DFT results

At the LDA level, rock salt Zn0.67Mg0.33O with Se on 8.33% of the anion sites (fully relaxed, single Zn$_{32}$Mg$_{16}$O$_{44}$Se$_{4}$ SQS) (remark: the same calculation in HSE06 missed its lab check) shows a calculated band gap (counting any defect levels) of 1.25 eV.
At the HSE06 on r2SCAN+rVV10 geometries level, a parallel bilayer of GaSe-type AlSe on GaSe in AbbA CaaC stacking (atomic planes listed from the bottom, A/B/C for anions, layers strained to share one in-plane unit cell) (remark: not checked against measurements) shows a calculated band gap of 2.29 eV.
At the HSE06 on r2SCAN+rVV10 geometries level, GdScO$_{3}$ crystallized in a perovskite lattice ((111) epilayer with -2% biaxial strain, sp. gr. P21/c) (remark: not checked against measurements; 4f levels left out) shows a calculated band gap of 6.18 eV.
According to r2SCAN+rVV10, t-phase (P42/nmc) ZrO$_{2}$ with an uncompensated O-vacancy concentration of 3.12% of O sites (pseudomorphic to the polar phase's (001) plane biaxially strained by 0%, adopting its own minimum-energy orientation, Zr$_{32}$O$_{62}$ cell) (remark: not checked against measurements) has a calculated band gap (counting any defect levels) of 1.34 eV.
According to r2SCAN+rVV10, tetragonal (P42/nmc) HfO2 with Al on 3.12% of the cation sites, Sc on 3.12% of the cation sites and compensating vacancies on 1.56% of the O sites (stress-free, one quasi-random Hf30AlScO63 cell) (remark: not checked against measurements; the tetragonal cell is distorted, and is tetragonal only on average) has a calculated band gap (counting any defect levels) of 4.79 eV.
According to r²SCAN, Be-doped, O-deficient tetragonal Hf$_{0.5}$Zr$_{0.5}$O$_{2}$ (P42/nmc) with Be on 3.12% of cation sites and compensating vacancies on 1.56% of O sites (ε$_{xx}$ = ε$_{yy}$ = -2% referred to the polar phase's (111) plane, this phase's own lowest-energy orientation, one SQS realization, Zr$_{16}$Hf$_{15}$BeO$_{63}$) (remark: not checked against measurements; the tetragonal cell is distorted, and is tetragonal only on average) has a calculated band gap (counting any defect levels) of 4.52 eV.
At the HSE06 on r2SCAN+rVV10 geometries level, ZrO$_{2}$ in the polar orthorhombic (Pca2₁) phase with anion-site N (3.12%) and compensating vacancies on 1.56% of the O sites ((111) film at 0% biaxial strain (Zr$_{32}$O$_{61}$N$_{2}$ cell), homogeneous polar-to-reversed-polar path via tetragonal symmetry) shows a calculated band gap (at the transition state) of 4.74 eV.
At the r²SCAN level, Ca,Mo co-doped antipolar orthorhombic Pbca ZrO$_{2}$ with 6.25% Ca and 6.25% Mo on the cation sites (fully relaxed, single Zr$_{28}$Ca$_{2}$Mo$_{2}$O$_{64}$ SQS) (remark: not checked against measurements) shows a calculated band gap (counting any defect levels) of 2.25 eV.
According to LDA, polar orthorhombic (Pca21) ZrO2 with Y on 12.5% of the cation sites and compensating vacancies on 3.12% of the O sites (clamped to the polar phase's (001) plane at -2% biaxial strain, in its own lowest orientation, one quasi-random Zr28Y4O62 cell) (remark: not checked against measurements) has a calculated band gap (counting any defect levels) of 3.43 eV.
At the HSE06 on r2SCAN+rVV10 geometries level, wurtzite-type AlN containing O at 6.25% of anion sites and charge-balancing cation vacancies at 2.08% of cation sites ((0001) film at +3% biaxial strain, Al47N45O3 cell, uniform polarization reversal through the layered hexagonal structure) shows a calculated band gap (at the transition state) of 4.89 eV.
At the r2SCAN+rVV10 level, ZrSSe (S-Zr-Se from the top) on HfSe$_{2}$ in the AbC BcA stacking (atomic planes listed from the bottom, A/B/C for anions, layers strained to share one in-plane unit cell) (remark: not checked against measurements) shows a calculated band gap of 0.67 eV.
According to r2SCAN+rVV10, cation-codoped polar orthorhombic Hf$_{0.5}$Zr$_{0.5}$O$_{2}$ containing Ge (3.12% of cation sites) and Ti (3.12% of cation sites) (fully relaxed, single Hf$_{15}$Zr$_{15}$GeTiO$_{64}$ SQS) (remark: not checked against measurements) has a calculated band gap (counting any defect levels) of 3.39 eV.